Computed values

| Compound | Space group | Case | Functional | Remark | Result |
|---|---|---|---|---|---|
| NaAgCl6 | P-1 | neutral interstitial Na (Na_{i}), simulation box of 32 atoms | BEEF-vdW | doubtful | net spin magnetisation per cell 0.001 μB; largest on-site spin moment 0.000 μB |
| Sc2SbTe(11-20) surface | R-3m | 4.1 Å thick | HISS | doubtful: it includes the strain energy of another functional's geometry | γ_surf 0.80 J/m2 |
| ordered Zr2CTe0.5Se0.5(11-20) surface | P-6m2 | 6.9 Å thick | r²SCAN | - | γ_surf 1.83 J/m2 |
| YSc2H3I6 | Cm | - | PET-OMat-S+D3(BJ) (machine-learned potential) | - | Hill shear modulus 16.29 GPa; E_VRH 41.51 GPa; energy relative to the composition-weighted average of ScHI2 and YHI2 in their R3m forms 6.690 meV/atom; Poisson's ratio from the Hill-averaged bulk and shear moduli 0.274 |
| Pt3TeS4Se | R3 | two-dimensional crystal, 1-layer slab | vdW-DF-cx | doubtful | ionisation energy 5.56 eV |
| Ga3Al2N2Sb3 | Cm | (010) surface, 7.7 Å film | HSE06 | - | electron affinity 3.59 eV |
| BaCu2GeS4 | P3_121 | S-site As (AsS) (site 1 of 2), 1 in every 36 substituted | r²SCAN | - | net spin magnetisation per cell 1 μB; largest on-site spin moment 0.231 μB |
| LaPdZn2Si | Imm2 | Si-site In (InSi), dopant: In, 20% | PBEsol | - | D(E) averaged from about 0.4 eV below to about 0.4 eV above EF 0.526 states/eV per atom |
| Se (selenium) | Pm-3m | (111) face, 6.4 Å thick | r²SCAN | - | avg. NN distance rNN 2.655 Å; slab thickness between the outermost nuclei 4.146 Å; shortest interatomic distance 2.655 Å |
| VIr2 | I4_1/amd | - | optB88-vdW | doubtful: it includes the strain energy of another functional's geometry | formation energy -0.49 eV atom⁻¹ |
| V11Pt | Immm | (001) surface, 6.2 Å film | PET-OMAD-S (machine-learned potential) | - | γ_surf 2.91 J/m2 |
| HfZrPtSe6 | Cm | Pt-site Cr (CrPt), dopant: Cr, 25% | MS-B86bl | doubtful: the moment doesn't fit the electron count, so bands are partly filled on this k-mesh | net spin magnetisation per cell 2.842 μB; largest on-site spin moment 2.930 μB |